{"compound": "amorphous SiO2 surface with an OH density of 4.1 nm⁻²", "system": "reaction O-[C4H12NSi]* + WF6 → O-WF5* + [C4H12NSi]F at a full inhibitor layer of bis(dimethylamino)dimethylsilane (bound by SiMe2(NMe2)2 + H* → SiC4H12N* + C2H7N; 2.1 per nm²), less one molecule per cell,, slab cell with a surface area of 1.45 nm²", "method": "optB88-vdW//r²SCAN+rVV10", "remark": "not checked against measurements; one patch of a glass that a learned potential made; the reference layer relaxed to a lower form; the slab has a lower form", "energy of the transition state with respect to the separated reactants [eV]": 1.55, "Ea from the adsorbed state [eV]": 2.13, "E(adsorbed products) − E(separated reactants) [eV]": 0.15, "reaction energy including product desorption, relative to the separated reactants [eV]": 0.14}
{"compound": "monoclinic Ga2O3", "system": "N interstitial defect, μ_tot(q = +2) = 1 μB, μ_tot(q = +1) = 2 μB, q = +2 in a metastable atomic configuration", "method": "DD-r²SCAN", "remark": "the host also self-traps holes; such barriers missed their lab check, and real ones can be far lower", "Eb (Marcus), hole capture, q = +1 [eV]": 0.00}
{"compound": "diamond cubic Si", "space_group": "Fd-3m", "system": "P interstitial defect", "method": "HSE", "remark": "a lower state may be missing; a charge may not be stable; this method missed its lab check on levels", "ZPL position for hole capture by a center of charge 0 [eV]": 0.58, "reorganization energy for hole capture by the q = 0 defect [eV]": 0.52, "mean phonon energy of the q → q + 1 hole-capture transition with q = 0 [meV]": 19, "S (Huang–Rhys, lower bound) for h⁺ capture at q = 0": 26.8, "classical barrier for nonradiative hole capture in charge state 0 [eV]": 0.00}
{"compound": "the gas-phase ion-pair formation e⁻ + IrCp(CO)(NH3) → IrCp(NH3)⁻ (rearranged) + CO⁺ + e⁻", "method": "PBE0-D3(BJ)//ωB97X-D3(BJ)", "remark": "not checked against measurements", "reaction threshold energy from thermochemistry at 0 K [eV]": 16.79}
{"compound": "orthorhombic ScSi", "space_group": "Cmcm", "system": "substitutional Sc on the Si sublattice paired with a single Si vacancy", "method": "PBEsol + transition-state theory with r²SCAN vibrations", "remark": "the same calculation in r2SCAN missed its lab check on diffusion in compounds", "log10(D_defect,c / cm² s⁻¹) at 300 °C": -17.6}
{"compound": "hydrogen-passivated Si0.5Ge0.5(100)-(2×1) surface with a single H on every dimer atom", "system": "reaction Ge-H* + HfCl4 → Ge-Cl* + HfHCl3, 1.22 nm² periodic slab, gas held at 10 Pa", "method": "transition-state theory on ωB97M-V//r²SCAN+rVV10", "remark": "r2SCAN+rVV10 missed its lab check on sticking probabilities; one random arrangement of the alloy; with estimated vibrations", "log10 of the first-order rate constant for reaction of the adsorbed species, in s⁻¹, at 250 °C": -0.7}
{"compound": "TS for the gas-phase reaction of NH3 with Si(CH3)(OSiH3)3 to give CH4 and Si(NH2)(OSiH3)3", "system": "singlet path; second reactant: a molecular model of a methyl; surface modeled: a low-k organosilicate", "method": "ωB97X-D3(BJ)", "length of the H-N bond being cleaved [Å]": 1.17, "Mayer bond order of the breaking H–N bond": 0.55, "length of the Si-C bond being cleaved [Å]": 2.41, "Mayer bond order of the breaking Si–C bond": 0.57, "incipient H–C bond distance [Å]": 1.55, "Mayer's bond order for the nascent hydrogen-carbon bond": 0.37}
{"compound": "β-Si3N4(0001) slab terminated by 6.0 NH2 and 6.0 NH per square nanometer of surface", "system": "F atom (bonded to Hf; accepting an H bond from N; one of 2 alike) of intact adsorbed HfF4, surface concentration Γ = 0.67 nm⁻²", "method": "r²SCAN ΔSCF on r²SCAN+rVV10 geometries", "remark": "its lab check passed, but had no case like this", "binding energy Eb of the fluorine 1s level with respect to the vacuum level of the surface without adsorbates (calibrated to one measured line) [eV]": 688.81}